Calculated properties

MgYIr2Ga2 in P-3m1 was studied in PET-OMat-S (machine-learned potential), where its shear modulus (Hill average) equals 44.99 GPa, its Young's modulus (Hill average) equals 118.2 GPa, its elastic constant C11 equals 222.3 GPa, its elastic constant C12 equals 118.6 GPa, its elastic constant C13 equals 63.81 GPa and its elastic constant C33 equals 107.5 GPa.